Simulation summary

- In5GaAl2As8 (Pm): HSE06@PBE theoretical band gap 0.9 eV